{"compound": "CCHCH₂CHCCH₂CH₂CHO + O → CCHCH₂CHCCH₂CH₂CO + OH reaction with all species adsorbed on Ir(111)", "method": "RPBE//rev-vdW-DF2", "E_act vs. separately adsorbed reactants [eV]": 0.64}
{"compound": "the reaction Mo(cyclo[CCHCHCHCHCH])* → Mo* + cyclo[CCHCHCHCHCH]* on Mo(111)", "method": "optB88-vdW//rev-vdW-DF2", "remark": "the same calculation in rev-vdW-DF2 missed its lab check; no saddle was found on the path", "top of the proposed energy profile, referenced to the adsorbed reactant [eV]": 1.16}